DFT results

With GGA-PBE, we obtain for rhombohedral GaAlPSb (space group R3m) a lowest Γ-point phonon frequency excluding acoustic modes (imaginary reported as negative) of 70.40 cm^-1.
Calculations on a Cl substitutional on Se (Cl_{Se}) in trigonal CdHgSeTe (space group P3m1) (11.1% Cl doping) with GGA-PBEsol yield an a-axis length of 4.503 Å, a lattice parameter c of 7.269 Å, a ⟨dNN⟩ (dopant site, 4-fold coordination) of 2.950 Å and a volume change per atom of 1.444 %.